Calculated properties

1. NiScSb₂ (P4/nmm): r²SCAN mean Bader charge on scandium atoms 1.56 e, mean Bader charge on nickel atoms -0.43 e, mean Bader charge on antimony atoms -0.57 e